Computed values

Formula  Symmetry  System  Theory  Remark  Result
MgTiPt6  P4/mmm, No. 123  Nb dopant on a Ti site, 1 of 4 replaced  HSE06  -  density of states within about 0.4 eV of the Fermi level 0.451 states/eV per atom
full-Heusler MnCo2Ge  -  Al dopant on a Mn site, x_Al = 12.5%  r2SCAN  -  lattice constant a 5.686 Å; mean distance from the doped site to its 8 nearest neighbours 2.450 Å; change in volume per atom 0.034 %
MgPd3Au3  P63/m, No. 176  Cd dopant on a Pd site, 1 of 12 replaced  r2SCAN  -  lattice constant a 7.513 Å; lattice constant c 4.719 Å; mean distance from the doped site to its 12 nearest neighbours 2.881 Å; change in volume per atom 1.121 %
Sr6Pt2Au  P-31m, No. 162  (11-20) facet, film thickness 11.1 Å  SOGGA  doubtful: it includes the strain energy of another functional's geometry  surface energy 0.64 J/m²